Crystal & Space group & Case & Method & Effective mass of electrons [m₀] \\
\hline
SrSc$_{2}$B$_{2}$O$_{7}$ & #155 & at the lattice parameters of BaSc$_{2}$B$_{2}$O$_{7}$ & DFT (LDA) & 0.57 \\